First-principles data

* InGaZnO4 with an amorphous structure, H atom (of a hydroxyl; nearest O at 0.974 and 2.08 Å; its O has Ga at 1.91 Å (which has 4 O), In at 2.21 Å (6 O)) at interstitial H (charge -1; as a hydroxyl; nearest metals Ga at 2.5 Å, Ga at 2.7 Å, In at 2.7 Å, Zn at 2.7 Å and Ga at 2.8 Å): r²SCAN (remark: such values missed their lab check, which had only other elements; a learned potential made the glass; it may ionize in a larger cell; metals trap two of the electrons, and in HSE06 such forms are almost never as stable as charge +1; includes a lasting rearrangement of the glass) C_Q(²H) 0.266 MHz, EFG tensor asymmetry 0.08
* amorphous mixed oxide of indium, gallium and zinc in the atomic proportions 3:2:1, H atom (neighbours Ga at 1.60 Å (which has 3 O); nearest O at 2.81 and 2.89 Å) at an O vacancy holding one H (charge +1; as H on metal; the missing O was bonded to 2 In, 1 Ga and 1 Zn; nearest metals Ga at 1.9 Å, Zn at 2.5 Å, In at 2.7 Å, In at 3.1 Å and In at 3.6 Å): r²SCAN (remark: such values missed their lab check, which had only other elements; a learned potential made the glass) C_Q(²H) 0.066 MHz, EFG tensor asymmetry 0.08
* amorphous mixed oxide of indium, gallium and zinc in the atomic proportions 5:1:6, H atom (of a hydroxyl; nearest O at 0.971 and 2.42 Å; its O has In at 2.15 Å (which has 6 O), In at 2.19 Å (6 O), In at 2.37 Å (5 O)) at interstitial H (charge +1; as a hydroxyl; nearest metals In at 2.6 Å, In at 2.6 Å, In at 2.7 Å, In at 2.8 Å and Zn at 3.5 Å): HSE06 on r²SCAN geometries (remark: such values missed their lab check, which had only other elements; a learned potential made the glass; includes a lasting rearrangement of the glass) C_Q(²H) 0.287 MHz, EFG tensor asymmetry 0.01
* amorphous In-Ga-Zn oxide (In:Ga:Zn = 4:2:3), H atom (of a hydroxyl; nearest O at 0.970 and 2.37 Å; its O has Zn at 2.02 Å (which has 4 O), In at 2.21 Å (6 O), Zn at 2.26 Å (5 O)) at interstitial H (charge +1; as a hydroxyl; nearest metals Zn at 2.5 Å, Zn at 2.7 Å, Zn at 2.8 Å, In at 2.9 Å and Ga at 3.6 Å): LAK on r²SCAN geometries (remark: such values missed their lab check, which had only other elements; a learned potential made the glass) C_Q(²H) 0.288 MHz, EFG tensor asymmetry 0.01
* amorphous In2O3, H atom (neighbours In at 1.85 Å (which has 5 O), In at 1.89 Å (4 O); nearest O at 2.66 and 2.80 Å) at an O vacancy holding one H (charge +1; as H on metal; the missing O was bonded to 3 In; nearest metals In at 1.6 Å, In at 2.2 Å, In at 2.4 Å, In at 3.1 Å and In at 3.8 Å): HSE06 on r²SCAN geometries (remark: such values missed their lab check, which had only other elements; a learned potential made the glass; includes a lasting rearrangement of the glass) C_Q(²H) 0.065 MHz, EFG tensor asymmetry 0.33
* amorphous In-Ga-Zn oxide (In:Ga:Zn = 2:2:1), H atom (of a hydroxyl; nearest O at 0.967 and 2.38 Å; its O has Ga at 1.89 Å (which has 4 O), Zn at 2.15 Å (5 O)) at interstitial H (charge +1; as a hydroxyl; nearest metals Ga at 2.3 Å, Zn at 2.6 Å, Ga at 2.9 Å, In at 3.1 Å and Ga at 3.2 Å): r²SCAN (remark: such values missed their lab check, which had only other elements; a learned potential made the glass; includes a lasting rearrangement of the glass) C_Q(²H) 0.298 MHz, EFG tensor asymmetry 0.07
* amorphous In-Zn oxide (In:Zn = 1:3), H atom (neighbours Zn at 1.63 Å (which has 4 O), Zn at 1.80 Å (3 O), Zn at 1.83 Å (4 O); nearest O at 2.44 and 2.47 Å) at interstitial H (charge -1; as H on metal; nearest metals Zn at 1.6 Å, Zn at 1.8 Å, Zn at 1.8 Å, Zn at 2.5 Å and Zn at 3.3 Å): r²SCAN (remark: such values missed their lab check, which had only other elements; a learned potential made the glass; usually not the lowest form at this charge) C_Q(²H) -0.048 MHz, EFG tensor asymmetry 0.35
* amorphous ternary oxide containing indium and gallium in a mole ratio of 1 to 5, H atom (of a hydroxyl; nearest O at 0.967 and 2.27 Å; its O has Ga at 1.89 Å (which has 4 O), Ga at 2.00 Å (5 O)) at interstitial H (charge +1; as a hydroxyl; nearest metals Ga at 2.5 Å, Ga at 2.5 Å, Ga at 2.7 Å, Ga at 2.8 Å and Ga at 3.1 Å): r²SCAN (remark: such values missed their lab check, which had only other elements; a learned potential made the glass) C_Q(²H) 0.291 MHz, EFG tensor asymmetry 0.07
* amorphous In-Ga-Zn oxide (In:Ga:Zn = 1:4:1), H atom (of a hydroxyl; nearest O at 0.994 and 1.58 Å; its O has Ga at 1.86 Å (which has 4 O), Zn at 1.93 Å (4 O)) at interstitial H (charge -1; as a hydroxyl; nearest metals Ga at 2.4 Å, Zn at 2.6 Å, In at 2.8 Å, In at 2.9 Å and Ga at 3.2 Å): HSE06 on r²SCAN geometries (remark: such values missed their lab check, which had only other elements; a learned potential made the glass; metals trap two of the electrons, and in HSE06 such forms are almost never as stable as charge +1) C_Q(²H) 0.200 MHz, EFG tensor asymmetry 0.10
* amorphous mixed oxide of indium, gallium and zinc in the atomic proportions 1:3:6, H atom (neighbours Ga at 1.54 Å (which has 3 O); nearest O at 2.82 and 2.87 Å) at an O vacancy holding one H (charge -1; as H on metal; the missing O was bonded to 1 In, 1 Ga and 1 Zn; nearest metals Ga at 2.1 Å, Zn at 2.3 Å, Zn at 3.1 Å, In at 3.4 Å and Zn at 3.5 Å): LAK on r²SCAN geometries (remark: such values missed their lab check, which had only other elements; a learned potential made the glass; it may ionize in a larger cell; metals trap two of the electrons, and in HSE06 such forms are almost never as stable as charge +1) C_Q(²H) 0.081 MHz, EFG tensor asymmetry 0.02
* amorphous mixed oxide of indium, gallium and zinc in the atomic proportions 1:2:1, H atom (neighbours Zn at 1.59 Å (which has 3 O), Ga at 1.79 Å (4 O); nearest O at 2.53 and 2.55 Å) at interstitial H (charge -1; as H on metal; nearest metals Zn at 1.6 Å, Ga at 1.8 Å, In at 3.1 Å, Ga at 3.2 Å and Ga at 3.2 Å): HSE06 on r²SCAN geometries (remark: such values missed their lab check, which had only other elements; a learned potential made the glass; usually not the lowest form at this charge) C_Q(²H) 0.072 MHz, EFG tensor asymmetry 0.40
* amorphous mixed oxide of indium, gallium and zinc in the atomic proportions 3:1:1, H atom (of a hydroxyl; nearest O at 0.988 and 1.73 Å; its O has Zn at 1.97 Å (which has 4 O), In at 2.20 Å (6 O)) at interstitial H (charge +1; as a hydroxyl; nearest metals Zn at 2.4 Å, In at 2.6 Å, Ga at 2.7 Å, In at 3.1 Å and In at 3.1 Å): LAK on r²SCAN geometries (remark: such values missed their lab check, which had only other elements; a learned potential made the glass) C_Q(²H) 0.222 MHz, EFG tensor asymmetry 0.02
* amorphous mixed oxide of indium, gallium and zinc in the atomic proportions 2:3:1, H atom (of a hydroxyl; nearest O at 0.992 and 1.64 Å; its O has Zn at 1.96 Å (which has 4 O), In at 2.20 Å (4 O), In at 2.23 Å (6 O)) at interstitial H (charge -1; as a hydroxyl; nearest metals Zn at 2.5 Å, Ga at 2.6 Å, In at 2.8 Å, In at 2.9 Å and In at 3.0 Å): HSE06 on r²SCAN geometries (remark: such values missed their lab check, which had only other elements; a learned potential made the glass; metals trap two of the electrons, and in HSE06 such forms are almost never as stable as charge +1; includes a lasting rearrangement of the glass) C_Q(²H) 0.210 MHz, EFG tensor asymmetry 0.01
* amorphous In-Ga-Zn oxide (In:Ga:Zn = 1:1:2), H atom (neighbours Zn at 1.81 Å (which has 3 O), In at 1.82 Å (4 O); nearest O at 2.46 and 2.70 Å) at an O vacancy holding one H (charge +1; as H on metal; the missing O was bonded to 3 In and 1 Zn; nearest metals Zn at 1.9 Å, In at 2.2 Å, In at 2.3 Å, In at 2.7 Å and Zn at 3.6 Å): HSE06 on r²SCAN geometries (remark: such values missed their lab check, which had only other elements; a learned potential made the glass; includes a lasting rearrangement of the glass; the sign means little, as η is near 1) C_Q(²H) 0.038 MHz, EFG tensor asymmetry 0.95
* amorphous In-Zn oxide (In:Zn = 1:5), H atom (neighbours In at 1.80 Å (which has 4 O), In at 1.90 Å (5 O); nearest O at 2.52 and 2.71 Å) at an O vacancy holding two H (charge 0; as two H on metals; the missing O was bonded to 3 In; nearest metals In at 2.0 Å, In at 2.3 Å, In at 2.8 Å, Zn at 3.5 Å and Zn at 3.6 Å): HSE06 on r²SCAN geometries (remark: such values missed their lab check, which had only other elements; a learned potential made the glass) C_Q(²H) 0.088 MHz, EFG tensor asymmetry 0.06
* amorphous In-Ga-Zn oxide (In:Ga:Zn = 1:3:2), H atom (neighbours In at 1.86 Å (which has 3 O), In at 1.98 Å (5 O); nearest O at 2.50 and 2.59 Å) at an O vacancy holding one H (charge -1; as H on metal; the missing O was bonded to 2 In, 1 Ga and 1 Zn; nearest metals In at 2.0 Å, In at 2.2 Å, Ga at 2.2 Å, Zn at 2.3 Å and Ga at 3.5 Å): LAK on r²SCAN geometries (remark: such values missed their lab check, which had only other elements; a learned potential made the glass; metals trap two of the electrons, and in HSE06 such forms are almost never as stable as charge +1) C_Q(²H) 0.061 MHz, EFG tensor asymmetry 0.32
* amorphous ternary oxide containing indium and zinc in a mole ratio of 1 to 2, H atom (neighbours Zn at 1.76 Å (which has 3 O), In at 1.92 Å (4 O), Zn at 1.94 Å (4 O); nearest O at 2.58 and 2.70 Å) at an O vacancy holding one H (charge +1; as H on metal; the missing O was bonded to 1 In and 2 Zn; nearest metals Zn at 1.9 Å, In at 2.0 Å, Zn at 2.0 Å, In at 3.2 Å and Zn at 3.3 Å): r²SCAN (remark: such values missed their lab check, which had only other elements; a learned potential made the glass) C_Q(²H) -0.042 MHz, EFG tensor asymmetry 0.78
* amorphous ternary oxide containing indium and gallium in a mole ratio of 3 to 1, H atom (of a hydroxyl; nearest O at 0.992 and 1.80 Å; its O has In at 2.19 Å (which has 6 O), In at 2.29 Å (6 O), In at 2.33 Å (6 O)) at interstitial H (charge +1; as a hydroxyl; nearest metals In at 2.7 Å, In at 2.8 Å, In at 2.8 Å, In at 3.0 Å and In at 3.0 Å): r²SCAN (remark: such values missed their lab check, which had only other elements; a learned potential made the glass; includes a lasting rearrangement of the glass) C_Q(²H) 0.213 MHz, EFG tensor asymmetry 0.01
* amorphous mixed oxide of indium, gallium and zinc in the atomic proportions 1:1:4, H atom (neighbours Ga at 1.71 Å (which has 3 O), Zn at 1.74 Å (3 O); nearest O at 2.79 and 2.91 Å) at an O vacancy holding one H (charge +1; as H on metal; the missing O was bonded to 1 Ga and 2 Zn; nearest metals Zn at 1.9 Å, Ga at 1.9 Å, Zn at 2.3 Å, Zn at 3.5 Å and In at 3.6 Å): r²SCAN (remark: such values missed their lab check, which had only other elements; a learned potential made the glass) C_Q(²H) 0.049 MHz, EFG tensor asymmetry 0.72
* amorphous ternary oxide containing indium and zinc in a mole ratio of 2 to 1, H atom (neighbours In at 1.81 Å (which has 4 O), In at 2.12 Å (4 O); nearest O at 2.76 and 2.78 Å) at an O vacancy holding one H (charge +1; as H on metal; the missing O was bonded to 3 In; nearest metals In at 1.8 Å, In at 2.1 Å, In at 3.5 Å, In at 3.6 Å and In at 3.6 Å): r²SCAN (remark: such values missed their lab check, which had only other elements; a learned potential made the glass; includes a lasting rearrangement of the glass) C_Q(²H) 0.065 MHz, EFG tensor asymmetry 0.04
* amorphous mixed oxide of indium, gallium and zinc in the atomic proportions 2:1:3, H atom (neighbours Zn at 1.74 Å (which has 3 O), In at 1.79 Å (4 O); nearest O at 2.54 and 2.85 Å) at an O vacancy holding one H (charge +1; as H on metal; the missing O was bonded to 2 In and 2 Zn; nearest metals In at 1.9 Å, Zn at 1.9 Å, In at 2.4 Å, Zn at 2.4 Å and Zn at 3.7 Å): r²SCAN (remark: such values missed their lab check, which had only other elements; a learned potential made the glass) C_Q(²H) 0.062 MHz, EFG tensor asymmetry 0.33
* amorphous mixed oxide of indium, gallium and zinc in the atomic proportions 3:1:2, H atom (of a hydroxyl; nearest O at 0.981 and 1.88 Å; its O has In at 2.16 Å (which has 6 O), In at 2.17 Å (6 O), Zn at 2.25 Å (5 O)) at interstitial H (charge -1; as a hydroxyl; nearest metals Zn at 2.2 Å, In at 2.5 Å, In at 2.7 Å, Ga at 3.3 Å and Ga at 3.3 Å): HSE06 on r²SCAN geometries (remark: such values missed their lab check, which had only other elements; a learned potential made the glass; the structure isn't a minimum in HSE06; it may ionize in a larger cell; metals trap two of the electrons, and in HSE06 such forms are almost never as stable as charge +1; includes a lasting rearrangement of the glass) C_Q(²H) 0.247 MHz, EFG tensor asymmetry 0.09
* amorphous mixed oxide of indium, gallium and zinc in the atomic proportions 10:1:1, H atom (of a hydroxyl; nearest O at 0.973 and 2.21 Å; its O has In at 2.11 Å (which has 6 O), In at 2.13 Å (6 O)) at interstitial H (charge +1; as a hydroxyl; nearest metals In at 2.6 Å, In at 2.6 Å, Ga at 2.7 Å, In at 3.1 Å and Zn at 3.2 Å): r²SCAN (remark: such values missed their lab check, which had only other elements; a learned potential made the glass) C_Q(²H) 0.275 MHz, EFG tensor asymmetry 0.06